DFT results

Pt7Sb in Fm-3m, dilute Cu solute; r2SCAN meta-GGA; dissolution energy of copper: -1.08 eV; enthalpy of solution of Cu at saturation: -0.42 eV; change in supercell volume due to one Cu atom: -8.2 Å3; ΔH_sol(saturation) − ΔH_sol(elemental reference): 0.66 eV